Calculations on the Ti_Si–V_N center in β-Si3N4 in P6_3/m (charge -3, spin 1, on the N site with 3 Si at a mean 1.74 Å, about Cs symmetry, nucleus: Si with 4 N at 1.67 to 1.77 Å, 2.95 Å from the atom with the most spin, mean of 2 alike) with r2SCAN on HSE06 geometries (remark: the ground state is unsure) yield a site spin magnetisation (Voronoi-cell integration) of 0.025 electrons.